First-principles data

clean (111) facet of Cu, inhibitor layer of benzenethiol (bound by PhSH → C6H5S* + ½ H2), 1.48 nm² periodic slab model by optB88-vdW//r²SCAN+rVV10 (remark: r2SCAN+rVV10 missed its lab check on layers' densities and losses) => differential reaction energy per molecule between coverages of 4 and 4.7 nm⁻² -1.05 eV
amorphous Si3N4 with surface densities of 4.3 NH2 and 4.3 NH per nm², inhibitor layer of chlorotrimethylsilane (bound by SiMe3Cl + H* → SiC3H9* + HCl), 1.16 nm² periodic slab model by rev-vdW-DF2//r²SCAN+rVV10 (remark: r2SCAN+rVV10 missed its lab check on layers' densities and losses; one patch of a glass that a learned potential made; the full layer is unfavourable at 200 °C and 100 Pa; the slab has a lower form; this layer may not form) => differential reaction energy per molecule between coverages of 1.7 and 2.6 nm⁻² 0.63 eV, differential reaction energy per molecule between coverages of 2.6 and 3.4 nm⁻² 1.10 eV